First-principles data

Q: What does DFT-r2SCAN give for a (001)-oriented Fe2Y2B2C surface (C2/m, no. 12) (Y termination above B)?
A: The surface energy is 1.42 J/m2.

Task: estimate the DFT-r2SCAN result for a (10-12)-oriented Ba3O2S surface (P-3m1, no. 164) (Ba termination above O).
Answer: surface energy 0.33 J/m2

Q: What does r²SCAN+rVV10 give for the (100) surface of MnAsS4 (C2/m) (ending in 2 S over MnAs)?
A: The surface energy is 0.16 J/m2.

Task: estimate the DFT-r2SCAN result for a (100)-oriented surface of hafnium palladium antimonide (HfPdSb) (Pnma, no. 62) (Hf termination above Pd).
Answer: surface energy 1.23 J/m2